Computed values

Within r²SCAN, YAg2F6 (space group Immm) is found to have an absorption cross section per particle volume (C_abs/V) for a small sphere immersed in water, 400 to 700 nm of 2.3 μm²/μm³ and an absorption cross section per particle volume (C_abs/V) for a small sphere immersed in water, 700 to 1350 nm of 3.9 μm²/μm³.

LaIrSi2 (space group Cmcm) was studied in r²SCAN, where its g(E_F) equals 0.46 per eV per atom.

Within r2SCAN+rVV10, monoclinic VSeCl (space group No. 12) is found to have a valence band edge splitting ΔE_v between spin channels of 0.96 eV and an energy of the other spin channel's band edge above the conduction band minimum of 0.55 eV.

Within HSE, orthorhombic BaHo₂S₄ (space group No. 62) (remark: 4f levels left out) is found to have a theoretical E_gap of 2.6 eV.

Within r²SCAN, Sr5In3 (space group I4/mcm) is found to have a net magnetic moment μ of 0.0 μ_B/atom.

tetragonal Y₂FeGa₈ (space group No. 123) was studied in r²SCAN, where its mean net atomic charge of Y from Bader analysis equals 1.48 e, its mean net atomic charge of Fe from Bader analysis equals -0.23 e and its mean net atomic charge of Ga from Bader analysis equals -0.34 e.

CaGaNpCl6 (space group P-31c) was studied in r2SCAN+U, where its calcium electric field gradient (V_zz) equals 0.71 ×10²¹ V/m², its (V_xx − V_yy)/V_zz at the Ca site equals 0.00, its magnitude of the Ca quadrupole coupling constant equals 0.702 MHz, its Ca NQR frequency ν_NQR (highest line) equals 0.150 MHz, its gallium electric field gradient (V_zz) equals 0.26 ×10²¹ V/m² and its (V_xx − V_yy)/V_zz at the Ga site equals 0.00.

monoclinic C₁₃H₉BrN₄ (space group No. 9) was studied in r2SCAN+rVV10, where its occupation n_2p per C atom equals 2.8, its VBM-referenced center of mass of the occupied C 2p partial DOS equals -4.79 eV, its occupation n_1s per H atom equals 0.7, its VBM-referenced center of mass of the occupied H 1s partial DOS equals -5.78 eV, its occupation n_2p per N atom equals 3.2 and its VBM-referenced center of mass of the occupied N 2p partial DOS equals -4.79 eV.

Within r²SCAN, YScMg2Au4 (space group R-3m) is found to have an absorption cross section per particle volume (C_abs/V) for a small sphere immersed in water, 400 to 700 nm of 31 μm²/μm³ and an absorption cross section per particle volume (C_abs/V) for a small sphere immersed in water, 700 to 1350 nm of 3.0 μm²/μm³.

monoclinic PaBr₅ (space group No. 14) was studied in r2SCAN+rVV10 shifted to the HSE06 gap, where its n(0) equals 2.02, its electronic contribution to the dielectric constant equals 4.08, its n at 589 nm equals 2.13, its long-wavelength birefringence equals 0.082, its optical birefringence at 589 nm equals 0.099 and its ν_d equals 11.

Within r²SCAN, tetragonal SrPd₂PtAs (space group No. 129) is found to have a shear modulus of 40.9 GPa, a Young's modulus E of 109 GPa, a Poisson's ratio (μ) of 0.33, a crystal density of 9.68 g/cm3, a K of 105 GPa and a universal anisotropy index (5G_V/G_R + K_V/K_R − 6) of 0.41.

Within r²SCAN, tetragonal MnZn₂Al (space group No. 123) is found to have a CIE 1976 lightness of 80, a CIELAB a* of -3, a b* (CIELAB color) of 6 and a CIE 1976 a,b chroma of 6.